Computed values

DFT-r2SCAN run on CaCeF6 in Fm-3m finished: energy separation between the two lowest conduction bands = 0.24 eV, hole effective mass = 7.1 mₑ, valence band DOS mass = 43 mₑ, effective density of states in the valence band at 300 K = 7e+21 per cm³, VB1–VB2 splitting = 0.00 eV
DFT-r2SCAN run on CsNaCeF6 in P-31c finished: energy separation between the two lowest conduction bands = 0.00 eV, hole effective mass = 21 mₑ, valence band DOS mass = 16 mₑ, effective density of states in the valence band at 300 K = 1.6e+21 per cm³, VB1–VB2 splitting = 0.00 eV
DFT-r2SCAN run on SrCeSiO5 in C2/c finished: energy separation between the two lowest conduction bands = 0.00 eV, hole effective mass = 2.8 mₑ, valence band DOS mass = 4.7 mₑ, effective density of states in the valence band at 300 K = 2.6e+20 per cm³, VB1–VB2 splitting = 0.11 eV
DFT-r2SCAN run on Sr2CeSnO6 in P21/c finished: energy separation between the two lowest conduction bands = 0.00 eV, hole effective mass = 3.2 mₑ, valence band DOS mass = 4.8 mₑ, effective density of states in the valence band at 300 K = 2.7e+20 per cm³, VB1–VB2 splitting = 0.00 eV
DFT-r2SCAN run on LaAl(PO4)2 in P-3 finished: energy separation between the two lowest conduction bands = 0.02 eV, hole effective mass = 3.1 mₑ, valence band DOS mass = 6.5 mₑ, effective density of states in the valence band at 300 K = 4.2e+20 per cm³, VB1–VB2 splitting = 0.00 eV
r²SCAN+rVV10 run on BaCeS3 in Pnma finished: energy separation between the two lowest conduction bands = 0.00 eV, hole effective mass = 2.7 mₑ, valence band DOS mass = 5.1 mₑ, effective density of states in the valence band at 300 K = 2.9e+20 per cm³, VB1–VB2 splitting = 0.00 eV
DFT-r2SCAN run on InNpO4(OH)2 in P-1 finished: energy separation between the two lowest conduction bands = 0.52 eV, hole effective mass = 2.4 mₑ, valence band DOS mass = 2.7 mₑ, effective density of states in the valence band at 300 K = 1.1e+20 per cm³, VB1–VB2 splitting = 0.46 eV
r²SCAN+rVV10 run on C12H12N2O8U in P-1 finished: energy separation between the two lowest conduction bands = 0.00 eV, hole effective mass = 5.1 mₑ, valence band DOS mass = 10 mₑ, effective density of states in the valence band at 300 K = 8e+20 per cm³, VB1–VB2 splitting = 0.01 eV